Calculated properties

According to r²SCAN, monoclinic Ni4TiGe (C2/m) has an elastic constant (C44) of 64.8 GPa, an elastic constant (C55) of 53.9 GPa, an elastic constant (C66) of 74.3 GPa, an elastic constant (C15) of 37.2 GPa, an elastic constant (C25) of -37.4 GPa and an elastic constant (C35) of 6.4 GPa.
According to r²SCAN, UMnB4 (Pbam) has a sizes of spin moments (with spin-orbit coupling, U) of 1.25 μB and a sizes of spin moments (with spin-orbit coupling, Mn) of 1.63 μB.
At the r²SCAN level, monoclinic Ga4Ni2Ti3 (C2/m) shows an electrons per atom (filled shells, Ti 3d) of 2.9, a band centre from the Fermi level (filled shells, Ti 3d) of -1.91 eV, an electrons per atom (filled shells, Ni 3d) of 8.8, a band centre from the Fermi level (filled shells, Ni 3d) of -2.33 eV, an electrons per atom (filled shells, Ga 4s) of 1.1 and a band centre from the Fermi level (filled shells, Ga 4s) of -7.23 eV.
At the r²SCAN level, orthorhombic AlGaCa (Pnma) shows an absorption of a small sphere in water (400 to 700 nm) of 9.9 μm²/μm³ and an absorption of a small sphere in water (700 to 1350 nm) of 4.1 μm²/μm³.